With DFT-r2SCAN, we obtain for the (11-20) surface of Ti4BiN2S (space group P-6m2) (4.8 Å film) a DOS near E_F (about ±0.2 eV) of 0.657 states/eV per atom.
With DFT-r2SCAN, we obtain for La3AuO6 (space group P2/m, monoclinic) a median ħω of optical transitions of 7.811 eV.
With DFT-r2SCAN, we obtain for MnPt2Sn4 (space group R-3m) a DOS near E_F (about ±0.4 eV) of 0.324 states/eV per atom, a spin polarization near the Fermi level of 3.56 % and a maximum spin magnetic moment on a single atom of 4.050 μB.
With DFT-HSE06, we obtain for the point defect Be_{Si} in C40 tungsten disilicide (substituted fraction x = 1/18) (remark: doubtful: it includes the strain energy of another functional's geometry) a ΔE_sub of -0.4 eV.